First-principles data

Calculations on the gas-phase reaction Ti(NHEt)(NMe2)3 → TiH(NMe2)3 + HN=CHMe with PBE0-D3(BJ) (remark: not checked against measurements; the saddle lies below the separated products) yield an enthalpy of activation at 298 K (one step) of 184.0 kJ mol⁻¹ and an entropy of activation at 298 K and 1 bar (one step) of -24 J/(mol K).